Computed values

PBEsol predicts that adsorbed Nb cluster of size n = 4 on Ru(0001) (lowest-energy isomer identified, without surface reaction) (remark: the same calculation in r2SCAN+rVV10 missed its lab check; the program warned about an electronic state) has a binding energy per atom against free atoms (positive if bound) of 7.53 eV.
HSE06+D3(BJ)//r²SCAN+rVV10 gives a cluster of 4 Al atoms on a WSe2 monolayer (lowest-energy isomer identified, without surface reaction) (remark: the same calculation in r2SCAN+rVV10 missed its lab check) a binding energy per atom against free atoms (positive if bound) of 2.11 eV and an energy to split into adsorbed clusters of 2 and 2 atoms of 2.11 eV.
PBEsol predicts that a 6-atom Pt cluster on TiN(111), with a full layer of O in the places of the next N (lowest form found, unreacted with the surface) (remark: the same calculation in r2SCAN+rVV10 missed its lab check; a larger cell may hold a lower, longer shape; rests on an intact structure that is metastable against reacting with the surface; the program warned about an electronic state; an idealized termination) has a binding energy per atom against free atoms (positive if bound) of 4.20 eV.
HSE06+D3(BJ)//r²SCAN+rVV10 gives a 2-atom Rh cluster on α-cristobalite SiO2(101) with 4.9 Si-CH3 per nm² (lowest form found, unreacted with the surface) (remark: the same calculation in r2SCAN+rVV10 missed its lab check; rests on an intact structure that is metastable against reacting with the surface) a binding energy per atom against free atoms (positive if bound) of 1.52 eV.
HSE06+D3(BJ)//r²SCAN+rVV10 gives a cluster of 2 Mo atoms on a 4H-SiC(0001) surface whose top-layer Si atoms are each terminated by a single H (best structure found, including reacted configurations) (remark: the same calculation in r2SCAN+rVV10 missed its lab check; it reacts with the surface, and a lower structure may well be missing) a binding energy per atom against free atoms (positive if bound) of 2.73 eV.
r²SCAN+rVV10 gives In_5 cluster adsorbed on a freestanding MoS2 monolayer with a top-side S vacancy concentration of 1/16 (lowest-energy isomer identified, without surface reaction) (remark: this method missed its lab check; the flat form isn't level) a binding energy per atom against free atoms (positive if bound) of 2.27 eV.
rev-vdW-DF2 gives the Sn cluster of 3 atoms on the hydroxylated α-Al2O3(0001) surface, with 15.3 bridging OH per nm² (lowest-energy isomer identified, without surface reaction) (remark: the same calculation in r2SCAN+rVV10 missed its lab check; the program warned about an electronic state) a binding energy per atom against free atoms (positive if bound) of 2.20 eV.
PBEsol gives graphene with an adsorbed Pt_4 cluster (lowest-energy isomer identified, without surface reaction) (remark: the same calculation in r2SCAN+rVV10 missed its lab check; the program warned about an electronic state) a binding energy per atom against free atoms (positive if bound) of 3.65 eV.
r²SCAN+rVV10 gives 3-atom Mn cluster on clean Ge(100), p(2×2) asymmetric-dimer reconstruction (best structure found, including reacted configurations) (remark: this method missed its lab check; may include a change of the surface itself; an atom lies within the surface; it reacts with the surface, and a lower structure may well be missing) a binding energy per atom against free atoms (positive if bound) of 2.95 eV.
PBEsol predicts that a 4-atom Pt cluster on Si(111), with one CH3 on each top Si atom (lowest form found, unreacted with the surface) (remark: the same calculation in r2SCAN+rVV10 missed its lab check; rests on an intact structure that is metastable against reacting with the surface; the program warned about an electronic state) has a binding energy per atom against free atoms (positive if bound) of 3.64 eV.
PBEsol predicts that adsorbed Sn cluster of size n = 3 on W(110) (lowest-energy isomer identified, without surface reaction) (remark: the same calculation in r2SCAN+rVV10 missed its lab check; the program warned about an electronic state) has a binding energy per atom against free atoms (positive if bound) of 4.88 eV.
HSE06+D3(BJ)//r²SCAN+rVV10 predicts that a cluster of 2 cobalt atoms on a (100)-oriented Si0.5Ge0.5 substrate whose (2×1) surface is passivated with one H per dimer atom (best structure found, including reacted configurations) (remark: the same calculation in r2SCAN+rVV10 missed its lab check; it reacts with the surface, and a lower structure may well be missing; the program warned about an electronic state) has a binding energy per atom against free atoms (positive if bound) of 1.96 eV.